Formula & System & Functional & Remark & Result \\
\hline
a-InGaZnO4 with OH coverage of 6.9 nm⁻² & surface Ga atom (bonded to 4 O, and to O of the adsorbate; 2.2 Å below the adsorbate-free surface's top heavy atom) beside the adsorbed product of the step O-HfCl3* + H2O → O-HfCl2(OH)* + HCl (earlier: HfCl4 binds at O-H and loses Cl as HCl), surface coverage 0.86 nm⁻² & PBEsol ΔSCF on r2SCAN+rVV10 geometries & its lab check passed, but had no case like this; one small patch, and a learned potential made the glass; the surface is metastable, as it has a lower form; its calibration, in a metal, may not carry over; the product may have lower forms & Ga 2p3/2 binding energy (referenced to the vacuum level of the adsorbate-free surface, calibrated to one measured line) 1121.72 eV \\
Co(0001) (clean surface) & Ga atom (in C2H6Ga; bonded to 2 C, and to 3 Co of the surface) of the adsorbed product of the step GaMe3 → GaMe2* + Me*, surface coverage 1.19 nm⁻² & RPBE ΔSCF on r2SCAN+rVV10 geometries & its lab check passed, but had no case like this; its calibration, in a metal, may not carry over; the product may have lower forms & Ga 2p3/2 core-level binding energy (CLBE, Fermi-level reference, aligned to one measured peak) 1116.13 eV \\